First-principles data

According to r2SCAN+rVV10, Mg₂CdTeSe₂(110) in Cmc2₁, orthorhombic has a surface energy γ of 0.47 J m-2. According to DFT (r2SCAN), Ba₁₂Zn₁₁PdZr₂S₂₈(131) in Fmm2, orthorhombic (remark: perhaps lowered by a distortion) has a surface energy γ of 0.56 J m-2. According to DFT (r2SCAN), the (210) surface of SmPd2Pb in Fm-3m has a surface energy γ of 1.11 J m-2. According to DFT (r2SCAN), the (102) surface of Ge3SiO8 in P21/c has a surface energy γ of 1.31 J m-2. At the DFT (r2SCAN) level, Th₂Ni₁₁Zn₆(101̄0) in R3̄m, rhombohedral (no spin) shows a surface energy γ of 1.68 J m-2. At the DFT (r2SCAN) level, NiPtSi(110) in Pnma, orthorhombic (no spin) shows a surface energy γ of 1.75 J m-2. According to DFT (r2SCAN), ZrTiTaWN₅(0001) in R3m, rhombohedral has a surface energy γ of 1.19 J m-2. At the DFT (r2SCAN) level, TlCdB₅O₁₀(010) in P2₁/c, monoclinic shows a surface energy γ of 0.80 J m-2.